First-principles data

Crystal; Space group; Case; Method; Remark; Result
diamond-cubic Ge; Fd-3m, No. 227; complex formed by a boron substitutional and a sulfur substitutional, at the measured lattice, charge +1, C3v symmetry, local vibrational mode: the highest of 2, 2-fold degenerate; r2SCAN; -; "share of the mode's kinetic energy (on the defect's B) 0.92; share of the mode's kinetic energy (on a Ge 2.09 Å from the defect's B, the highest in share of 3 such) 0.03; share of the mode's kinetic energy (on a Ge 2.09 Å from the defect's B, the 2nd highest in share of 3 such) 0.03; share of the mode's kinetic energy (on a Ge 2.09 Å from the defect's B, the 3rd highest in share of 3 such) 0.03"
SiH3N(CH3)2 + SiF4 → SiH2FN(CH3)2 + SiHF3 TS (ligand exchange, gas phase); -; singlet path; ωB97X-D3(BJ); -; "Si-H distance (breaking bond) 1.73 Å; Si-H Mayer bond order (breaking bond) 0.41; Si-F distance (breaking bond) 1.78 Å; Si-F Mayer bond order (breaking bond) 0.68; Si-F distance (forming bond) 1.97 Å; Si-F Mayer bond order (forming bond) 0.43"
α-Ga2O3 (R-3c) with W on 3.12% of the Ga sites (1.3×10²¹ cm⁻³); -; periodic array of neutral dopants, at the undoped r2SCAN lattice, site symmetry 3, no spin-orbit coupling; LAK on r²SCAN geometries; not checked against measurements; "band velocity relative to the undoped band's (corrected for the array's band folding, conduction band, at the level that one electron per dopant would reach) 0.99; spectral weight kept by the unfolded band (conduction band, at the level that one electron per dopant would reach) 98 %; share of the band on W (conduction band, at the level that one electron per dopant would reach) 0.7 %; share of the band on the replaced atom before doping (conduction band, at the level that one electron per dopant would reach) 1.7 %"
orthorhombic MgZnO2 (Pmc2₁) doped with Sb at 3.12% of the Zn sites, i.e. 6.6×10²⁰ Sb per cm³; -; ordered alloy, periodic array of neutral dopants, at the undoped r2SCAN lattice, a competing form, site symmetry m; r2SCAN; not checked against measurements; "energy relative to the preferred form with site symmetry m 0.00 eV; mean nearest-neighbor distance of Sb 2.139 Å; shortest nearest-neighbor distance of Sb 2.118 Å; longest nearest-neighbor distance of Sb 2.179 Å; displacement of Sb from the lattice site 0.09 Å"